{"compound": "Cu(111) (clean surface)", "system": "ordered monolayer of the phosphonic acid C11H23O3P (R-PO(OH)2 → RPO3H* + ½ H2, R = undec-10-enyl), 5.21 molecules per nm², 2 per cell", "method": "rev-vdW-DF2", "remark": "this kind of calculation missed its lab check", "z_max(molecules) − z_max(uncoated surface), excluding H atoms [Å]": 15.3}